Simulation summary

According to GGA-PBEsol, ZrNiGe2Si2 (space group C2, #5) has a mean distance d_avg of the 10 nearest atoms from the Zr site of 2.757 Å. At the GGA-PBEsol level, ordered Hf0.5Zr0.5Si2 (space group P2/c, #13) shows a mean distance d_avg of the 10 nearest atoms from the Zr site of 2.803 Å.